Calculated properties

crystal; symmetry; functional; VB1–VB2 splitting [eV]
Au1 N1 Sr2; R3m; r2SCAN meta-GGA; 0.00